1. LiScSeTe (R3m): DFT-PBEsol c33 21.43 GPa, c44 6.71 GPa, Poisson's ratio (Voigt–Reuss–Hill average) 0.408, polycrystalline longitudinal sound velocity 3.024 km/s, polycrystalline transverse sound velocity 1.194 km/s, elastic Debye temperature θD 132.1 K
2. Hf3Ti2O10 (R-3m): DFT-r2SCAN directionally averaged hole effective mass (harmonic mean) 0.702 m₀